According to r2SCAN+rVV10, AlB2N3 (Cmcm) has a theoretical band gap E_g of 3.1 eV.